Computed values

[GFN1-xTB (tight binding)] TaPt3S6Se2 (P2/m), +2% biaxial strain in the (100) plane (remark: doubtful: the average over energy may be far from the value at the Fermi level itself, and can even change the other way): density of states within about 0.4 eV of the Fermi energy = 0.358 states/eV per atom